Computed values

compound, space group, case, method, remark, "transverse orbital magnetoresistance Δρ/ρ (averaged over three axes, with field times mean free path at 100 T nm) [%]", "transverse orbital magnetoresistance Δρ/ρ (averaged over three axes, with field times mean free path at 1000 T nm) [%]", "longitudinal orbital magnetoresistance Δρ/ρ (averaged over three axes, with field times mean free path at 100 T nm) [%]", "longitudinal orbital magnetoresistance Δρ/ρ (averaged over three axes, with field times mean free path at 1000 T nm) [%]"
Laves phase Bi2K, -, crystal structure from r2SCAN, HSE06 + Boltzmann transport with a constant mean free path, "not checked against measurements; without dispersion, so weakly bound layers or chains may lie too far apart", 3.5, 81, 2.4, 46
ReTiSi, P-62m, crystal structure from r2SCAN, LAK + Boltzmann transport with a constant mean free path, not checked against measurements, 0.90, 36, 0.57, 15